dissociation of adsorbed IrF into adsorbed Ir and F on Ir(211) with 11.0 preadsorbed O atoms per nm², in-plane cell area 1.09 nm² by rev-vdW-DF2 (remark: this method missed its lab check on clean surfaces' barriers; the barrier may be too high, as the path starts above the reactants' lowest state; the layer rearranges into a higher form than its reference, and a lower one may exist; the search may have missed a lower arrangement of the layer) → energy of the transition state less that on the clean surface, both relative to the gas 1.61 eV
amorphous In-Ga-Zn-O (In:Ga:Zn = 5:1:6), O atom (bonded to 2 In and 2 Zn; 3.57 Å from the defect) at an O vacancy (charge 0; the missing O was bonded to 2 In and 1 Ga; nearest metals Ga at 1.5 Å, In at 1.8 Å, Zn at 3.2 Å, In at 3.3 Å and Zn at 3.4 Å) by HSE06 on r2SCAN geometries (remark: such values missed their lab check; a learned potential made the glass; includes a lasting rearrangement of the glass) → quadrupole coupling C_Q of ¹⁷O 5.19 MHz
Pca2₁ HfO2 with 3.12% Y on cation sites and 1.56% F on anion sites, relaxed lattice parameters and positions (zero stress), one Hf31YO63F SQS, no configurational averaging by DFT (r2SCAN) (remark: not checked against measurements) → lattice constant a 5.256 Å, lattice constant b 5.040 Å, lattice constant c 5.073 Å
isolated neutral Si–Mn diatomic system, most stable electronic state found, E = 0 for the dissociated atoms by scalar-relativistic CCSD(T) (remark: not checked against measurements; less sure, as one determinant describes the pair poorly) → interaction energy (1.1 Å apart) 38.65 eV, interaction energy (1.2 Å apart) 24.71 eV, interaction energy (1.3 Å apart) 16.11 eV
an isolated pair of neutral C and Ba atoms, lowest electronic state found, relative to the separate atoms by scalar-relativistic LDA (remark: not checked against measurements) → interaction energy (0.45 Å apart) 933.0 eV, interaction energy (0.5 Å apart) 691.9 eV, interaction energy (0.6 Å apart) 396.1 eV, interaction energy (0.7 Å apart) 240.0 eV, interaction energy (0.8 Å apart) 151.4 eV, interaction energy (0.9 Å apart) 96.15 eV
gas-phase dissociative ionization e⁻ + MoCl(PMe3) → Mo(PMe3)⁺ + Cl + 2 e⁻ by r2SCAN-D4//ωB97X-D3(BJ) (remark: not checked against measurements) → thermochemical threshold energy at 0 K 10.01 eV
Hf0.5Zr0.5O2:Y (Pca2₁, 6.25% cation-site substitution, 1.56% of O sites vacant for charge balance), film orientation (111), +1% biaxial strain, Hf15Zr15Y2O63 simulation cell, one quasi-random structure by DFT-LDA (remark: not checked against measurements) → mean static permittivity (at fixed strain) 24.0, static permittivity normal to the film (at fixed strain) 23.3, mean optical permittivity 5.24, static permittivity along the long axis a (at fixed strain) 20.6, static permittivity along b (at fixed strain) 25.6, static permittivity along the polar axis c (at fixed strain) 25.8
an O vacancy near the interface of Al2O3 on Al0.25Ga0.75N(0001), 1.1 Å into the amorphous Al2O3 from interface 1, the Ga face, (0001), of Al0.25Ga0.75N against Al2O3, at a site bonded to 2 Al + 1 Ga by hybrid DFT (HSE06) (remark: one site in one model; a metastable level; a lower structure may be missing; this method missed its lab check) → vertical level above valence band of Al0.25Ga0.75N (charge +2 to +1) 3.92 eV, relaxation energy after the vertical transition (charge +2 to +1) 1.30 eV, vertical level above valence band of Al0.25Ga0.75N (charge +1 to +2) 1.22 eV, relaxation energy after the vertical transition (charge +1 to +2) 1.40 eV, mass-weighted displacement ΔQ between the charge states (+2/+1) 4.7 amu^½ Å
β-Si3N4 [P63/m], C on N's site, 2c (on the threefold axis) N site, charge -1, no free-carrier scattering, 1e20 defects/cm³ by HSE06 (partly with r2SCAN force constants) + T-matrix and Boltzmann transport (remark: the same calculation in r2SCAN missed its lab check on dopants that give free carriers; the defect's scattering is probably a little low; the change in the bonds probably reaches beyond the atoms calculated; this method makes the pure crystal's conductivity far too high) → lattice thermal conductivity at 300 K (perpendicular to c) 127 W/(m K), lattice thermal conductivity at 300 K (along c) 282 W/(m K)
AlH(CH3)2* dissociation to AlH(CH3)* + CH3* on the Al termination of θ-CuAl2(001) at a precoverage of 21.9 Cu atoms nm⁻², in-plane cell area 1.46 nm² by optB88-vdW//rev-vdW-DF2 (remark: the same calculation in rev-vdW-DF2 missed its lab check on clean surfaces' barriers; the layer has a lower arrangement that the search missed; the surface itself rearranges; counts from the reactant's rearranged layer; the top may be too high, as its layer is in a higher form than the reactant's; the layer is metastable; the top lies below the separated reactants or products) → energy of the transition state relative to the gas-phase reactant -1.55 eV, energy of the transition state less that on the clean surface, both relative to the gas -0.20 eV
surface step SiCH3* + H* → CH4* + Si* over Si-terminated CoSi2(111) by rev-vdW-DF2 → C-Si distance in the transition state (breaking bond) 2.17 Å, C-H distance in the transition state (forming bond) 1.38 Å, magnitude of the transition state's imaginary frequency (rigid slab) 1395 cm-1, net Bader charge on the adsorbate in the transition state 0.32 e, zero-point correction to the forward barrier -0.07 eV
(101) face of alpha-cristobalite SiO2 with 2.4 O-bound trimethylsilyl groups and 2.4 OH groups per square nanometre, O atom (in a molecule with no bond to the surface; bonded to C; accepting an H bond from O) of intact adsorbed acetic acid, adsorbed at an areal density of 0.61/nm² by PBEsol ΔSCF on r2SCAN+rVV10 geometries (remark: its lab check passed, but had no case like this; one of several forms of this termination; at best metastable, as a reacted form is lower) → core-level O 1s binding energy (from the vacuum level of the adsorbate-free surface, calibrated to one measured line) 537.15 eV, core-level O 1s binding-energy shift (relative to the substrate's own line) -0.07 eV